Calculated properties

RbMnBeAs2 [I-4m2] by r²SCAN => volume 23.0 Å^3/atom
Cr2PaTiO8 [I-4m2] by r2SCAN+U => volume 12.0 Å^3/atom
La2AgGa [P4/mmm] by r²SCAN => volume 27.5 Å^3/atom
Ba8Pd5Ag [I-4] by r²SCAN => volume 34.6 Å^3/atom
Rb3KF4 [Pm-3m] by r²SCAN => volume 21.6 Å^3/atom
CuScSnTe3 [P21/m] by r2SCAN+rVV10 => volume 27.2 Å^3/atom
BaAs2P [C2/m] by r2SCAN+rVV10 => volume 26.7 Å^3/atom
Ba4Ni [Fdd2] by r²SCAN => volume 52.4 Å^3/atom
Ba3Rh7P2 [R-3m] by r²SCAN => volume 19.3 Å^3/atom
Pd2PuO6 [P-31m] by r²SCAN => volume 12.2 Å^3/atom
Cs2AgSnCl6 [I4/mmm] by r2SCAN+rVV10 => volume 29.0 Å^3/atom
TlGeBrF2 [P21/m] by r2SCAN+rVV10 => volume 23.4 Å^3/atom
Rb3LaPm2Te6 [C2/m] by r2SCAN+rVV10 => volume 39.1 Å^3/atom
Y8NiIn3 [P63mc] by r²SCAN => volume 27.5 Å^3/atom
C13H8CuN7S [P21/m] by r2SCAN+rVV10 => volume 10.5 Å^3/atom
Ca2BrClF2 [P4mm] by r2SCAN+rVV10 => volume 18.2 Å^3/atom